PBE+D3(BJ) gives a free-standing 2D crystal of SbVC2 in R3m (4 layers) a cleavage energy of 0.48 J m-2.
PET-MAD-S 1.6+D3(BJ) (machine-learned potential) predicts that a free-standing 2D crystal of SnPtS4 in P2/m (3 layers) has a cleavage energy of 0.40 J m-2.
PBE+D3(BJ) gives a free-standing 2D crystal of ordered GaSe0.5S0.5 in P-3m1 (2 layers) a cleavage energy of 0.32 J m-2.
LDA predicts that a free-standing 2D crystal of carbon (C) in Fmmm (3 layers) (remark: doubtful: the reference from which the result counts may be unsound) has a cleavage energy of 0.14 J m-2.
LDA predicts that a sheet of 2H-WS2 in P63/mmc (2 layers) has a cleavage energy of 0.20 J m-2.
PBE+D3(BJ) gives a free-standing 2D crystal of lithium hydroxide (LiOH) in P4/nmm (3 layers) a cleavage energy of 0.47 J m-2.
r2SCAN+rVV10 gives a sheet of TaMoSe4 in Cm (1 layer) a cleavage energy of 0.40 J m-2.
LDA gives a free-standing 2D crystal of chromium sulfide bromide (CrSBr) in Pmmn (2 layers) a cleavage energy of 0.16 J m-2.